compound, symmetry, theory, result, experimental value
Ag4S4Te, "I4/m, tetragonal", r2SCAN meta-GGA, reflectivity at 450 nm 27 %; reflectivity at 550 nm 24 %; reflectivity at 633 nm 25 %; reflectivity at 650 nm 27 %, -
Br4Li2V, "Cmmm, orthorhombic", r2SCAN+U, total magnetic moment per atom 0.00 μ_B/atom, -
AgBr6InRb, "C2, monoclinic", r2SCAN+rVV10, distance to the convex hull 62 meV atom⁻¹; cohesive energy Ec 2.69 eV atom⁻¹; mass density 4.19 g/cm³, -
NiNpO6Y, "P-31c, trigonal", r2SCAN+U, closest Np–O contact distance 2.01 Å; closest Ni–O contact distance 2.07 Å; closest Y–O contact distance 2.28 Å, -
C7H2ClF3O2, P21/c, r2SCAN+rVV10, ⟨V_Bader⟩(C) 8.3 Å^3; ⟨V_Bader⟩(H) 3.5 Å^3; ⟨V_Bader⟩(O) 15.6 Å^3; ⟨V_Bader⟩(Cl) 29.2 Å^3; ⟨V_Bader⟩(F) 14.9 Å^3, -
AuMn4Pd15, "P4/mmm, tetragonal", r2SCAN meta-GGA, DOS at the Fermi level 0.85 per eV per atom, -
ordered In0.6Ga0.4, "P4/mbm, tetragonal", r2SCAN meta-GGA, formation enthalpy 0.07 eV atom⁻¹, -
CoPtSn4, R-3m, r2SCAN meta-GGA, lightness in the CIE L*a*b* color space 78; CIELAB a* 4; b* (CIELAB color) 2; chroma C* 5, -
As2La, "Cmce, orthorhombic", r2SCAN+rVV10, ρ × λ (worst axis) 494 ×10⁻¹⁶ Ω m², -
Ca2Mn9O13, "P-1, triclinic", r2SCAN+U, elastic stiffness C24 -4.4 GPa; elastic stiffness C25 5.1 GPa; elastic stiffness C26 -22.3 GPa; elastic stiffness C34 3.4 GPa; elastic stiffness C35 10.2 GPa; elastic stiffness C36 -9.2 GPa, -
ordered Ba1.5Sr0.5Ga, "Pmc2_1, orthorhombic", r2SCAN meta-GGA, total magnetic moment per atom 0.00 μ_B/atom, -
Co8Sn4Y3, "P6_3mc, hexagonal", r2SCAN meta-GGA, mean net atomic charge of Y from Bader analysis 1.63 e; mean net atomic charge of Co from Bader analysis -0.38 e; mean net atomic charge of Sn from Bader analysis -0.47 e, -
CoF9Mg2Tl3, "P-3m1, trigonal", r2SCAN+U, density of states effective mass for electrons 26 mₑ; effective conduction band density of states (300 K) 3.2e+21 per cm³; E(next same-spin CB) − E(lowest CB) 0.52 eV; effective mass of holes 7.7 mₑ; hole DOS effective mass 11 mₑ; effective DOS Nv (T = 300 K) 9.1e+20 per cm³, -
CeCs2LaS4, "P-3m1, trigonal", r2SCAN+rVV10, La quadrupolar coupling magnitude 29.4 MHz; highest ν_NQR(La) 6.31 MHz, -
Ba3Ca2Sr7, "Cmmm, orthorhombic", r2SCAN meta-GGA, formation enthalpy 0.05 eV atom⁻¹, -
AgPS, Pnma, r2SCAN meta-GGA, density of states effective mass for electrons 2.5 mₑ; effective conduction band density of states (300 K) 9.8e+19 per cm³; splitting between the lowest and second-lowest conduction bands 0.00 eV; effective mass of holes 0.40 mₑ; hole DOS effective mass 0.58 mₑ; effective DOS Nv (T = 300 K) 1.1e+19 per cm³, -
Y3Ir2PdAl3, P-62m, r2SCAN meta-GGA, closest Pd–Al contact distance 2.65 Å; closest Ir–Al contact distance 2.72 Å; closest Y–Ir contact distance 2.92 Å, -
Mg3Al4, R-3m, r2SCAN meta-GGA, Re(ε) at 633 nm -39; Im(ε) at 633 nm 31, -
HHoS, "P-6m2, hexagonal", r2SCAN meta-GGA, "valence-band hole effective mass within the ab plane 0.19 mₑ; c-axis hole mass mh,c 1.1 mₑ", -
PdTh, "Pnma, orthorhombic", r2SCAN meta-GGA, Th 6d contribution to N(EF) in states per eV per Th atom 1.01; Th 5f contribution to N(EF) in states per eV per Th atom 0.25; Pd 4d contribution to N(EF) in states per eV per Pd atom 0.15, -
CsN2P, "C2/c, monoclinic", HSE06 hybrid DFT, computed lowest direct bandgap 4.71 eV; computed band gap in the presence of spin-orbit coupling 4.72 eV, -
Fe2Hf4In5, "P2/m, monoclinic", r2SCAN meta-GGA, formation enthalpy -0.25 eV atom⁻¹, -
CuGa2PdSc4, "R-3m, rhombohedral", r2SCAN meta-GGA, Re(ε) at 633 nm 2.6; Im(ε) at 633 nm 13, -
F10Mg3Rb4, "I4/mmm, tetragonal", r2SCAN meta-GGA, CBM effective mass 0.70 mₑ, -
Rb4Pa3PuS12, Im-3m, r2SCAN+rVV10, atomic volume 28.4 Å³ per atom, -
O6P2Sr, "P2_1, monoclinic", r2SCAN shifted to the HSE06 gap, index of refraction at 21° to the a-axis for a wavelength of 589 nm 1.58; refractive index n for 589 nm light polarised at 21° to the c axis 1.58; refractive index for 589 nm light polarised parallel to the b-axis 1.59, "O6P2Sr (amorphous): refractive index 1.5614 (at 546 nm, metaphosphate glass)"
CaPt2SbSn, "P2_1/m, monoclinic", r2SCAN meta-GGA, interband contribution to ε2 at 3 eV 7.6; interband contribution to ε2 at 5 eV 7.0, -
KO6SbU, "Ima2, orthorhombic", r2SCAN + SOC, SOC-corrected r2SCAN band gap 1.74 eV, -
BaAl5, P6/mmm, r2SCAN meta-GGA, mean net atomic charge of Ba from Bader analysis 1.09 e; mean net atomic charge of Al from Bader analysis -0.22 e, -
Al4FeRh3, "P4/mmm, tetragonal", r2SCAN meta-GGA, bulk elastic modulus 190 GPa, -
Co3Zn5, Cmmm, r2SCAN meta-GGA, reflectivity at 450 nm 48 %; reflectivity at 550 nm 46 %; reflectivity at 633 nm 45 %; reflectivity at 650 nm 45 %, -
Na4Tb3ScS8, R-3m, r2SCAN shifted to the HSE06 gap, n(E ⊥ c) at 589 nm 2.43; refractive index along the c axis at 589 nm 2.26, -